Calculated properties

one Cr atom on free-standing monolayer 1T-PtSe2 with two Se vacancies, one in each face and as close as they can be (where it lands, in a periodic sheet of 46 atoms) was studied in r²SCAN+rVV10, where its ε_HOMO relative to E_vac on the atom's side equals -5.35 eV and its ε_LUMO relative to E_vac on the atom's side equals -5.07 eV.
Within transition-state theory on optB88-vdW//r²SCAN+rVV10, (diethylamino)trimethylsilane adsorbed on clean (100) surface of TiN (1.16 nm² cell, gas at 10 Pa) (remark: not checked against measurements) is found to have a log10(equilibrium coverage) of the molecularly adsorbed species at 250 °C, as a fraction of sites and with reactions neglected of -6.4.
Within r²SCAN-D4//ωB97X-D3(BJ), the gas-phase dissociative electron attachment e⁻ + InMe(dmae) → InMe⁻ + dmae (dmae: 2-dimethylaminoethoxo) (remark: not checked against measurements) is found to have a thermodynamic threshold (T = 0 K) of 1.95 eV.
a (101̄0)-cut slab of B4 (wurtzite, P63mc) AlN with 6 cationic layers and vacuum on both sides (in-plane lattice relaxed, with areas as cut, bare) was studied in r²SCAN+rVV10 (remark: the same calculation in HSE06 missed its lab check; the k-mesh can miss a band edge), where its IP (bulk VBM, average of both sides) equals 6.27 eV.
Within PBEsol, the step along [011] on the Al-ended (100) surface of NiAl (space group Pm-3m) (unreconstructed, one layer high, from the vicinal (5 -1 1) surface with terraces 10.1 Å wide, third lowest-energy edge termination in PBEsol at midway chemical potentials, whose least coordinated atom is Al with 4 neighbours, with 1 more Al atom per period than the crystal and its terraces would have, for the Ni atom with 11 neighbours within 2.98 Å) is found to have an outward displacement from the bulk position normal to the vicinal surface of -0.04 angstrom, an average bond length change relative to bulk of -1.4 % and a centre of the occupied d band (εd − EF) of -2.53 eV.
A Feᵢ center in diamond cubic elemental silicon (charge +1, spin 3/2, about C3v symmetry, nucleus: Si with 4 Si at 2.35 to 2.42 Å and 1 Fe at 2.43 Å, 2.43 Å from the atom with the most spin, mean of 3 alike) was studied in r²SCAN on HSE06 geometries (remark: the isotropic part lacks core polarization), where its isotropic part of the ²⁹Si hyperfine tensor equals -4.74 MHz and its b(²⁹Si) (A∥ = a + 2b) equals 1.64 MHz.
A V_{O}-Hᵢ pair in hafnon (hafnium(IV) silicate) (charge -3, C1 symmetry, local vibrational mode: the 2nd highest of 2) was studied in r²SCAN, where its harmonic wavenumber equals 1306 cm⁻¹.
Within ωB97M-V//r²SCAN+rVV10, Br₂ adsorbate on a fluorinated m-HfO₂(1̄11) slab, 18.3 F atoms/nm² (coverage 0.76 per nm², intact) (remark: not checked against measurements; the surface is metastable, as it has a lower form) is found to have an E_ads (negative for stable adsorption) of -0.44 eV.